1. 4H-carborundum, Mg substitutional on C (MgC), 4H, Mg_C(k), q = 0, relaxed to an off-site Mg_i–V_C-like geometry: r2SCAN Mg displacement from the ideal lattice site 1.36 Å